Computed values

## amorphous Si0.9B0.1O0.78N0.78 on 4H-SiC
dielectric-dependent PBE0 results
remark: a learned potential made the glass
theoretical band-gap energy of the gate insulator: 5.994 eV